Simulation summary

| Formula | System | Functional | Remark | Result |
|---|---|---|---|---|
| amorphous Al0.9Si0.1O1.55 on monolayer WS2 | - | dielectric-dependent PBE0 | a learned potential made the glass; this method failed its lab check | calculated dielectric film band gap (Eg) 7.502 eV |
| I-42m Cu2HgSiTe4(110) on Pn-3m Cu2O(110) | - | r²SCAN+rVV10 | - | shortest distance across the interface 2.01 Å |
| L12 ScRh3(111) on monoclinic CaGa4O7(100) | - | r²SCAN+rVV10 | - | shortest distance across the interface 2.20 Å; interface dipole Δ -0.04 eV |
| tetragonal HfSiS(001) on cubic lead sulfide (110) | - | r²SCAN+rVV10 | this method failed a lab check: work of separation | ideal work of separation 0.35 J m⁻² |
| Pt3Pb on germanium(100) | - | r²SCAN | - | interface energy per unit area -1.06 J m⁻² |
| I4/mmm Ca4P2O(001) on F-43m CdSe(110) | - | r²SCAN+rVV10 | - | ideal work of separation 0.61 J m⁻²; shortest distance across the interface 2.64 Å; interface dipole Δ -1.60 eV |
| IrZr/amorphous silica interface | - | r²SCAN | a learned potential made the glass | effective workfunction Φ_eff 3.582 eV; work function of the metal surface exposed by separating the interface 3.293 eV |
| Zn0.9375Cd0.0625Te/GaSb on GaSb(110) | - | HSE06 + spin-orbit coupling | - | valence band offset Ev(Zn0.9375Cd0.0625Te) − Ev(GaSb) -0.777 eV; calculated bandgap of Zn0.9375Cd0.0625Te 1.912 eV; calculated bandgap of GaSb 0.593 eV |
| cobalt distannide on diamond(110) | - | r²SCAN with HSE06 band edges | this method failed its lab check | barrier height ΦBn 4.18 eV; barrier height ΦBp 1.12 eV |
| nickel(111)/Mg-terminated cubic perovskite-type potassium magnesium fluoride (001) | - | r²SCAN+rVV10 | this method failed a lab check: a work of adhesion's change between two substrates | ideal work of separation 0.57 J m⁻²; min(W_sep, 2γ_metal) 0.57 J m⁻²; equilibrium contact angle 140 deg |
| Sb in place of Si at the interface of HfSi2(010) on Si(001) | 1.69×10¹⁴ per cm² | r²SCAN | the contact is strongly strained; an idealized interface; this method failed its lab check | dopant segregation energy (interface minus Si bulk) -0.69 eV; E(solute at interface) − E(solute in bulk HfSi2) 0.14 eV; relative solute energy in bulk HfSi2 (solute in bulk Si taken as zero) -0.83 eV |
| P42/mnm RuO2(110) on P4/nmm SnO(001) | - | r²SCAN+rVV10 | - | shortest distance across the interface 2.00 Å; interface dipole Δ 1.78 eV |